Simulation summary

At the r²SCAN level, Zn5NiSe8 in F-43m, no. 216 shows a density of states within about 0.4 eV of the Fermi energy of 0.706 states/eV per atom.
At the HSE level, magnesium at the zinc position (next to 2 Pd and 10 Zn) in PdZn8 in I4/mmm, no. 139 (1 of 24 replaced) shows a density of states within about 0.4 eV of the Fermi energy of 0.218 states/eV per atom.
At the HSE level, chlorine at the carbon position (site 3 of 4) in Ta5Nb2C7 in R-3m, no. 166 (with 14.3% chlorine) shows a density of states within about 0.4 eV of the Fermi energy of 0.236 states/eV per atom.
According to GGA-PBEsol, Ni5Ge3 in P63/mcm, no. 193 has a density of states within about 0.4 eV of the Fermi energy of 0.407 states/eV per atom.
According to HSEsol, a neutral Nb vacancy (next to 3 C and 3 N) in HfNbCN in P3m1 (32-atom cell) has a density of states within about 0.4 eV of the Fermi energy of 0.259 states/eV per atom.
According to HSE, CrPd3 in Fmmm, no. 69 has a density of states within about 0.4 eV of the Fermi energy of 0.626 states/eV per atom, a spin polarization near the Fermi level of -12.61 % and a largest single-site spin moment (m_max) of 3.685 μB.
At the GGA-PBEsol level, Li substituting for Ga in Mg14InGa in P4/mmm (1 in 4) (remark: doubtful) shows a density of states within about 0.4 eV of the Fermi energy of 0.397 states/eV per atom.
According to mBEEF, Co6BSn2 in Fm-3m has a density of states within about 0.4 eV of the Fermi energy of 0.840 states/eV per atom, a spin polarization near the Fermi level of -60.70 % and a largest single-site spin moment (m_max) of 1.454 μB.
According to vdW-DF, TaW in P-1 has a density of states within about 0.4 eV of the Fermi energy of 0.709 states/eV per atom.
At the rMS-RPBEl level, Pt2AuAg8 in C2/m shows a density of states within about 0.4 eV of the Fermi energy of 0.337 states/eV per atom.
According to HSE, SrCa3Y2O6 in Cm has a density of states within about 0.4 eV of the Fermi energy of 0.166 states/eV per atom and a ΔE_mix vs. P-3m1 Ca2YO3 and P-3m1 Sr2YO3 of 11.90 meV/atom.
According to HSE, Zn substituting for Al (site 3 of 4) in GaAl2N2As in P3m1 (1 in 16) has a density of states within about 0.4 eV of the Fermi energy of 0.054 states/eV per atom.
At the r²SCAN+rVV10 level, ScZrTiNbC4 in Imma shows a density of states within about 0.4 eV of the Fermi energy of 0.164 states/eV per atom and a ΔE_mix vs. Imma ScZr2NbC4 and Imma ScTi2NbC4 of 38.81 meV/atom.
According to r²SCAN+SOC, a neutral missing carbon atom (next to 6 Ti) in HfTi3C2 in P-3m1, no. 164 (cell size N_atoms = 36) has a density of states within about 0.4 eV of the Fermi energy of 0.784 states/eV per atom.
At the r²SCAN-L level, sulfur at the phosphorus position in palladium triphosphide in Im-3, no. 204 (1 of 24 replaced) shows a density of states within about 0.4 eV of the Fermi energy of 0.385 states/eV per atom.
At the GGA-PBEsol level, La2Ir4RhGe3 in P-4m2, no. 115 shows a density of states within about 0.4 eV of the Fermi energy of 0.585 states/eV per atom.